First-principles data

monoclinic C$_4$I$_2$F$_6$Te (C2/c) | SG4 | mean electron effective mass 2.64 electron masses
monoclinic Sc$_6$YGaN$_8$ (C2) | rSCAN (remark: doubtful) | mean electron effective mass 0.29 electron masses